Simulation summary

* lanthanum iron oxide (LaFeO3) (P4mm, No. 99): PBEsol+SOC net magnetic moment μ 0.00 Bohr magnetons per atom; vs observed: LaFeO3 (orthorhombic perovskite, Pnma): saturation moment per atom 0.0088 μB (single crystal, in a saturating field, weak ferromagnetic moment of canted antiferromagnet)
* Sr6ZnGa intermetallic (Cmmm, No. 65): SevenNet-l3i5 (machine-learned potential) (remark: without LO-TO splitting) ω_max(Γ) 113 cm⁻¹
* Pb4Si7C (Pm): PET-OMAD-S (machine-learned potential) (remark: without LO-TO splitting) ω_max(Γ) 769 cm⁻¹
* Sc2Ge2Se7 (C2/m, No. 12): r2SCAN meta-GGA density of states N(E) averaged over approximately EF ± 0.4 eV 0.163 states/eV per atom
* Na2YScTe4 (P2/m): mBEEF formation energy -1.43 eV per atom
* Pb3Sn2Se5 (I4/mmm), +1% biaxial strain in the (001) plane: DFT (PBEsol) volume per atom 28.0 A^3/atom
* rock-salt rubidium fluoride, ε_[001] = +2%, uniaxial: vdW-DF-C09 (remark: doubtful) harmonic average of the effective mass of holes over crystal directions 2.610 m_0
* Cr4GeC2As (P-6m2, No. 187): AM05 (remark: doubtful: it includes the strain energy of another functional's geometry) formation energy -0.05 eV per atom